DFT results

Task: estimate the r²SCAN result for the (001) surface of MoFe2B4 in Immm (18.7 Å film) (remark: doubtful).
Answer: vacuum work function 4.35 eV